1. NaMgScMoO6 [C2], element: Li: DFT-r2SCAN Li insertion capacity 92 mAh/g